CHKN$_2$ (010) surface [P2$_1$2$_1$2$_1$, orthorhombic], terminated by H over H and CN$_2$ / r2SCAN+rVV10 / tensile surface stress averaged over directions 0.3 N/m
AgLa$_2$Sn$_2$ (010) surface [C2/m, monoclinic], terminated by AgLa2Sn2 over AgLa2Sn2 / r2SCAN / work function 3.39 eV